Simulation summary

InB₃N₂P₂ (space group P3m1); rev-vdW-DF2; volumetric mass density 3.490 g/cm^3; mean NN distance 1.866 Å; a-axis lattice constant 3.139 Å; unit-cell edge length c 13.22 Å; mean distance between the indium site and the 3 closest atoms 2.018 Å
alpha-lead fluoride; GGA-PBEsol; reciprocal of the direction-averaged inverse hole effective mass 1.629 mₑ